Computed values

Calculations on the added Zr atom (originally bonded to 6 F) carrying 2 acac (the surface has 2 F fewer) on β-ZrF4(100) with one extra ZrF4 unit (1.54 nm² cell) with r2SCAN+rVV10 yield a Bader charge of the Zr atom of 2.79 e, a total Bader charge of the ligands of -1.12 e, an outward displacement of the Zr atom of 0.38 Å, a length of the Zr atom's shortest bond to the surface of 2.07 Å and a number of the Zr atom's remaining bonds to the surface of 3. With r2SCAN+rVV10, we obtain for a top Zr atom (originally bonded to 6 F) carrying 1 acac (the surface has 1 F fewer) on amorphous form of ZrF4 (1.39 nm² cell) (remark: one site of one small amorphous model) a Bader charge of the Zr atom of 2.86 e, a total Bader charge of the ligands of -0.52 e, an outward displacement of the Zr atom of -0.03 Å, a length of the Zr atom's shortest bond to the surface of 2.07 Å and a number of the Zr atom's remaining bonds to the surface of 5. Calculations on a top Zr atom (originally bonded to already come out onto the surface, 6.4 Å from its site, and has 6 F) carrying 2 NH3 on surface-fluorinated monoclinic ZrO2(-111) (F coverage: 18.0 atoms/nm²) (in a rebuilt form of the surface, 1.33 nm² cell) with r2SCAN+rVV10 (remark: includes a rearrangement of the surface; the surface has many rebuilt forms, and lower ones may exist; the surface is metastable, as it has a lower form) yield a Bader charge of the Zr atom of 2.80 e, a total Bader charge of the ligands of 0.27 e, an outward displacement of the Zr atom of -0.25 Å, a length of the Zr atom's shortest bond to the surface of 2.11 Å and a number of the Zr atom's remaining bonds to the surface of 3.